Mo2Ru5 (space group R-3m), (11-20) surface, 5.4 Å film | DFT-LDA (remark: doubtful: it includes the strain energy of another functional's geometry) | surface energy: 3.28 J/m2
Sc$_{3}$P$_{2}$Bi (space group P6$_{3}$/mmc, hexagonal) | r2SCAN+D3(BJ)+SOC | density of states within about 0.4 eV of the Fermi level: 0.371 states/eV per atom
Fe3Ir, (100) film, about 8 Å thick ({0001} on the underlying hexagonal axes), with Co for the outermost Fe | HISS (remark: doubtful) | magnetic moment: 2.19 μB/atom
SrNi$_{4}$O$_{8}$ (space group R$\bar{3}$m, rhombohedral), F-on-O substitution (site 2 of 2), 1 out of 16 | DFT (PBEsol) | density of states within about 0.4 eV of the Fermi level: 0.537 states/eV per atom | spin polarisation near the Fermi level: 42.75 % | net spin moment of the cell: 4.886 μB | largest spin moment on one atom: 0.990 μB